DFT results

[r2SCAN meta-GGA] CoCu (P3m1): states at the Fermi level per eV per atom of its element (Co 3d) = 0.62, states at the Fermi level per eV per atom of its element (Cu 3d) = 0.11
[r2SCAN meta-GGA] monoclinic Ru2Sc2C3 (#12): states at the Fermi level per eV per atom of its element (Sc 3d) = 0.46, states at the Fermi level per eV per atom of its element (Ru 4d) = 0.68, states at the Fermi level per eV per atom of its element (C 2p) = 0.21
[r2SCAN meta-GGA] trigonal RhNi2Mg3 (#164): states at the Fermi level per eV per atom of its element (Ni 3d) = 0.17, states at the Fermi level per eV per atom of its element (Rh 4d) = 0.18
[r2SCAN meta-GGA] tetragonal Rh2La3B2N3 (#139): states at the Fermi level per eV per atom of its element (La 5d) = 0.28, states at the Fermi level per eV per atom of its element (La 4f) = 0.037, states at the Fermi level per eV per atom of its element (Rh 4d) = 0.19, states at the Fermi level per eV per atom of its element (B 2p) = 0.19, states at the Fermi level per eV per atom of its element (N 2p) = 0.049